[GGA-PBEsol] clean Si(001)-2×1, band of the Sn-B stretch of BH2 bonded to Si and Sn (one mode per cell) at the reacting site after the step BH3(g) → BH2* + H* (at the two atoms of one dimer (bare Si and bare Sn)), 2.4 nm² cell (remark: the product may have lower forms): band position (harmonic approximation) = 452 cm⁻¹
[r2SCAN+rVV10] uncovered (111) face of iridium, band of the bend of CH bonded to two C and Ir (the 5th highest in wavenumber of 5 such; 3 modes per cell) at the reacting site after the step RuCp2 → Ru(C5H5)* + C5H5*, in-plane cell area of 1.0 nm² (remark: such values missed their lab check in r2SCAN+rVV10; the product may have lower forms): intensity-weighted band center in the harmonic approximation = 832 cm⁻¹, harmonic frequency with H replaced by D = 598 cm⁻¹
[GGA-PBEsol] amorphous Si₃N₄ at surface coverages of 4.3 nm⁻² for NH₂ and 4.3 nm⁻² for NH, band of the antisymmetric N-H stretch of hydrogen-bonded NH2 bonded to Si (one mode per cell) at the reacting site after the step N-H* + HfCl4 → N-HfCl3* + HCl, in-plane cell area of 1.2 nm² (remark: such values missed their lab check in r2SCAN+rVV10; one small patch, and a learned potential made the glass; the product may have lower forms): band position (harmonic approximation) = 3481 cm⁻¹
[r2SCAN+rVV10] α-cristobalite SiO₂(101) surface with 4.9 single silanol groups per nm², gain peak (mostly the antisymmetric C-H stretch of CH3 bonded to Al) in the infrared difference spectrum (after less before, reacting groups only, field normal to the surface, 20 cm-1 line width) of the step Hf-O-H* + AlMe3 → Hf-O-AlMe2* + CH4 (earlier: HfCl4 binds at O-H and loses Cl as HCl, then H2O replaces the grafted group's Cl with OH, releasing HCl (three times)), in-plane cell area of 1.6 nm² (remark: such values missed their lab check in r2SCAN+rVV10; the product may have lower forms): band position (harmonic approximation) = 3075 cm⁻¹
[r2SCAN+rVV10] bare Ru(0001), band of the C-H stretch of CH3 bonded to N (the higher in wavenumber of 2 such; 2 modes per cell) at the reacting site before the step SiMe3* → SiMe2* + Me* (earlier: SiMe3(NMe2) dissociates at its bond to NMe2), 1.0 nm² cell (remark: such values missed their lab check in r2SCAN+rVV10): intensity-weighted band center in the harmonic approximation = 2968 cm⁻¹, anharmonic vibrational frequency in the Morse approximation = 2812 cm⁻¹, harmonic frequency with H replaced by D = 2172 cm⁻¹
[GGA-PBEsol] hydroxylated monoclinic HfO2(-111), with 2.3 terminal OH and 2.3 bridging OH per nm², band of the antisymmetric N-C stretch of CH3 bonded to N (one mode per cell) at the reacting site after the step O-H* + SiMe2(NMe2)2 → O-SiMe2(NMe2)* + HNMe2, 1.3 nm² cell (remark: such values missed their lab check in r2SCAN+rVV10; the product may have lower forms): band position (harmonic approximation) = 1018 cm⁻¹
[GGA-PBEsol] (0001)-oriented α-Al₂O₃ with a hydroxylated surface (15.3 bridging OH sites/nm²), band of the C-C stretch of CH3 bonded to C (mixed with the bend of OH bonded to two Al; twist of CH2 bonded to C and Ru; the higher in wavenumber of 2 such; one mode per cell) at the reacting site after the step Ru(dmbd)(CO)3 → Ru(dmbd)(CO)2* + CO (dmbd = 2,3-dimethylbutadiene), in-plane cell area of 1.4 nm² (remark: such values missed their lab check in r2SCAN+rVV10; the product may have lower forms): band position (harmonic approximation) = 903 cm⁻¹
[rev-vdW-DF2] bare (101) facet of anatase-phase TiO₂, band of the Mo-O stretch of O bonded to Mo and two Ti (mixed with the symmetric Mo-O stretch of O bonded to Mo and Ti; one mode per cell) at the reacting site after the step MoO2Cl* → MoO2* + Cl* (earlier: MoO2Cl2 dissociates at its bond to Cl), in-plane cell area of 1.2 nm² (remark: such values missed their lab check in r2SCAN+rVV10; the product may have lower forms; less sure, as it couples to atoms that were held): band position (harmonic approximation) = 692 cm⁻¹